intermetallic CoAuSn4 in P4/mmm, No. 123; BEEF-vdW; D(E) averaged from about 0.2 eV below to about 0.2 eV above E_F: 0.487 states/eV per atom
CsInBr2 in C2/c; DFT-HSE06 (remark: doubtful: it relaxed to a cell whose proportions differ from the given one's by over 8%); computed band gap: 3.31 eV